* clean Ge(100)-p(2×2) surface with asymmetric dimers, surface Ge atom (bonded to 2 Ge, and to Mo of the adsorbate; 0.1 Å below the adsorbate-free surface's top heavy atom) beside the adsorbed product of the step MoO2Cl* → MoO2* + Cl* (earlier: MoO2Cl2 dissociates at its bond to Cl), 0.78 nm⁻² coverage: HSE06 ΔSCF on r2SCAN+rVV10 geometries (remark: its lab check passed, but had no case like this; a 3p hole stands in for the 3d one; the product may have lower forms) Ge 3d5/2 core-level binding energy (CLBE, from the surface's pre-adsorption vacuum level, aligned to one measured peak) 33.89 eV, binding energy offset of the germanium 3d5/2 photoemission peak from the substrate's own peak 0.06 eV